Simulation summary

With r2SCAN+rVV10, with independent particles, we obtain for Y<sub>3</sub>Sb<sub>2</sub>Te [No. 71] an imaginary part of the film's refractive index at 193 nm of 1.97 and a film n at 193 nm of 1.72.

Calculations on Be2GeSiN4 [Pc] with r2SCAN with the gap of HSE06, with independent particles yield an imaginary part of the film's refractive index at 193 nm of 0.09 and a film n at 193 nm of 2.61.